First-principles data

When Ga₂In₂LuN₅ (Immm, orthorhombic) is calculated with SevenNet-0 (machine-learned potential) (remark: without LO-TO splitting), the top optical phonon is 517 cm⁻¹.
When CsHgAlCl6 (P312) is calculated with SCAN (remark: doubtful), the hole mass (harmonic mean over directions) is 5.202 m_e.